Simulation summary

crystal	symmetry	case	method	remark	result
Cu5Co9	P3m1	-1.6% equibiaxial strain in (0001)	MEAM (force field)	-	strain energy 6.298 meV atom⁻¹; ⟨σ∥⟩ (tension positive) -5.732 GPa
wolframite-type ScTaO4	P2/c	-0.8% biaxial strain in the (100) plane	PET-OMat-S (machine-learned potential)	-	strain energy 1.023 meV atom⁻¹; ⟨σ∥⟩ (tension positive) -1.756 GPa
InScGa2O6	R3	(0001)-plane biaxial strain: -3%, cell clamped out of plane	r²SCAN	-	strain energy 34.07 meV atom⁻¹; ⟨σ∥⟩ (tension positive) -17.84 GPa
WSnO5	Pmn2_1	uniaxial strain ε = +2.4% along [001]	PET-OMAD-S (machine-learned potential)	-	strain energy 3.456 meV atom⁻¹; uniaxial tensile stress (negative in compression) 3.250 GPa
ZnMgGe2O6	R3	uniaxial strain ε = -2.4% along [11-20]	GGA-PBEsol	-	strain energy 4.973 meV atom⁻¹; uniaxial tensile stress (negative in compression) -6.572 GPa
alpha-V2Zn3O8	-	+2.4% equibiaxial strain in (100)	GGA-PBE	-	strain energy 7.681 meV atom⁻¹; ⟨σ∥⟩ (tension positive) 4.583 GPa
Ni3PtGe4	Pm	+4.5% equibiaxial strain in (001)	PET-OMat-S (machine-learned potential)	-	strain energy 28.46 meV atom⁻¹; ⟨σ∥⟩ (tension positive) 6.551 GPa
HfTiO4	C2	-2% biaxial strain in the (001) plane	PET-OMat-S (machine-learned potential)	-	strain energy 6.823 meV atom⁻¹; ⟨σ∥⟩ (tension positive) -4.188 GPa
SnSi2O6	C222	+3% equibiaxial strain in (001)	GGA-PBEsol	-	strain energy 7.771 meV atom⁻¹; ⟨σ∥⟩ (tension positive) 2.625 GPa
VHfTaC3	P3m1	+1% biaxial strain in the (0001) plane	PET-OMAD-S (machine-learned potential)	-	strain energy 3.247 meV atom⁻¹; ⟨σ∥⟩ (tension positive) 4.959 GPa
MgTaNbO6	P42nm	+2.25% biaxial strain in the (001) plane	GGA-PBEsol	-	strain energy 10.68 meV atom⁻¹; ⟨σ∥⟩ (tension positive) 6.858 GPa
Ta2O5	Pmmn	+1.5% equibiaxial strain in (001)	LDA	doubtful: it includes the strain energy of another functional's geometry	strain energy 15.85 meV atom⁻¹
SnCd3HgPd3	Pm	+2% equibiaxial strain in (100)	SevenNet-l3i5 (machine-learned potential)	-	strain energy 4.583 meV atom⁻¹; ⟨σ∥⟩ (tension positive) 1.859 GPa
SnSiO4	Cmmm	+1% biaxial strain in the (010) plane	rigid-ion Morse (force field)	-	strain energy 4.224 meV atom⁻¹; ⟨σ∥⟩ (tension positive) 6.570 GPa
Cd2STe	P-4m2	+0.5% biaxial strain in the (110) plane	PET-OMat-S (machine-learned potential)	-	strain energy 0.190 meV atom⁻¹; ⟨σ∥⟩ (tension positive) 0.199 GPa
Al3VO6	R3	(0001)-plane biaxial strain: +2%, cell clamped out of plane	GGA-PBE	doubtful	strain energy 11.81 meV atom⁻¹
NiCoTi2Ge2	Pmn2_1	-1.2% equibiaxial strain in (001)	PET-OMat-S (machine-learned potential)	-	strain energy 2.759 meV atom⁻¹; ⟨σ∥⟩ (tension positive) -2.711 GPa
CsCl-type AgLi	-	uniaxial strain ε = +1% along [110]	PET-OMat-S (machine-learned potential)	-	strain energy 0.099 meV atom⁻¹; uniaxial tensile stress (negative in compression) 0.235 GPa
NbTaNa2O6	R3	+1.5% equibiaxial strain in (0001)	GGA-PBE	-	strain energy 3.903 meV atom⁻¹; ⟨σ∥⟩ (tension positive) 3.268 GPa
AlIn2Cu3O6	C2/m	+3% equibiaxial strain in (010)	GGA-PBE	doubtful: it includes the strain energy of another functional's geometry	strain energy 2.227 meV atom⁻¹
GaInCu2O4	P-3m1	(10-10)-plane biaxial strain: +2.4%, cell clamped out of plane	GGA-PBE	-	strain energy 15.56 meV atom⁻¹; ⟨σ∥⟩ (tension positive) 7.641 GPa
ordered Ta0.5Nb0.5Co3	P-6m2	-1.2% equibiaxial strain in (0001)	PET-MAD-S 1.6 (machine-learned potential)	-	strain energy 5.177 meV atom⁻¹; ⟨σ∥⟩ (tension positive) -6.068 GPa
ZnIn5	R32	+1% biaxial strain in the (0001) plane	GGA-PBEsol	doubtful	strain energy 0.936 meV atom⁻¹
CdAu6Li	P4/mmm	+3% [110]/[001] shear strain	GGA-PBEsol	-	strain energy 1.405 meV atom⁻¹; tangential stress 0.926 GPa